Computed values

## NbV2Ga2 intermetallic [C2/m, #12], neutral vacant vanadium site (Va_V), calculated in a cell of 30 atoms
r²SCAN results
average outward relaxation of the first-neighbor shell around the defect: 0.004 angstrom
maximum atomic displacement in the host lattice: 0.086 angstrom

## palladium nickel fluoride (PdNiF6) [R-3, #148], (10-10)-oriented surface, 7.1 Å slab
r2SCAN+rVV10 results
net magnetization: 0.16 μB/atom

## Ti5Co4Al intermetallic [P4/mmm, #123], (101)-oriented surface, 5.7 Å slab
r²SCAN results
remark: doubtful
net magnetization: 0.41 μB/atom

## barium nickel platinum phosphide (BaNiPtP3) [P21/c, #14]
GGA-PBEsol results
mass per unit volume: 6.422 g cm⁻³
mean distance to the closest neighbouring atom: 2.364 angstrom
cell parameter a: 8.097 angstrom
lattice constant b: 5.654 angstrom
unit-cell edge length c: 11.38 angstrom
β (conventional cell): 106.0 degrees

## Fe5Ir intermetallic [Cmmm, #65], (100)-oriented surface, 6.1 Å slab
GGA-PBEsol results
work function φ: 5.05 eV

## In7P3As4 [Imm2, #44], neutral antisite As on the In sublattice (As_In) (site 2 of 4), vs. pure elements, 28 atoms/cell
r²SCAN results
energy of formation: 2.13 eV

## LaMn2BSi2 [P4/mmm, #123], Al on the Si site (Al_Si), on 1 of 8 sublattice sites
GGA-PBEsol results
density of electronic states g(E) within roughly 0.4 eV on either side of the Fermi level: 0.592 states/eV per atom
spin polarization around the Fermi energy: -18.08 %
net spin magnetic moment per cell: 4.718 Bohr magnetons
maximum local spin moment: 0.653 Bohr magnetons

## Cs2Rh2NiS4 [Fmmm], (110) surface, 7.6 Å film
GGA-PBEsol results
net magnetization: 0.08 μB/atom

## V2Ti2O7 [C2/m], Fe substituting for Ti, 1 in 6
r²SCAN results
cell parameter a: 6.152 angstrom
lattice constant b: 8.541 angstrom
unit-cell edge length c: 5.099 angstrom
avg. dopant–NN distance (5 neighbors): 1.931 angstrom
relative change in mean atomic volume: 0.013 %

## Sb2AsS2 [C2/m], sheet, 2 layers
r2SCAN+D3(BJ) results
electron affinity: 3.65 eV

## MgLaPt intermetallic [P4/nmm, #129]
MACE-MPA-0 (machine-learned potential) results
elastic stiffness coefficient c44: 30.01 GPa
Poisson's ratio (Voigt–Reuss–Hill average): 0.349
speed of sound (longitudinal, polycrystalline): 3.204 km/s
aggregate shear-wave velocity VS: 1.542 km/s
elastic-constant Debye temperature TD: 179.8 K

## silver copper tin selenide (Ag2CuSnSe4) [I-4, #82], (100)-oriented surface, 8.8 Å slab
HSEsol results
work function φ: 5.47 eV

## Y3PtIn5 intermetallic [P31m, #157]
r²SCAN results
cell parameter a: 7.487 angstrom
unit-cell edge length c: 4.456 angstrom

## hafnium vanadium oxide (HfVO4), (001)-oriented slab, ~10 Å slab cut parallel to the {110} planes of the tetragonal parent structure
HSE results
net magnetization: 0.17 μB/atom

## Cs4KCuO2Se [P4/mmm, #123], neutral antisite Cs on the K sublattice (Cs_K), vs. pure elements, 36 atoms/cell
GGA-PBEsol results
energy of formation: 0.01 eV

## ordered HfSi0.5Ge0.5O4 [I-4m2, #119]
LDA results
remark: doubtful: it includes the strain energy of another functional's geometry
mixing energy relative to HfSiO4 and HfGeO4 in the I41/amd structure: 7.138 meV/atom